Simulation summary

## LiBeP (P4/nmm), element: P
an NMR calculation (GIPAW in PBEsol, calibrated on measured shifts) results
⟨δ_iso⟩ of ³¹P: -449 ppm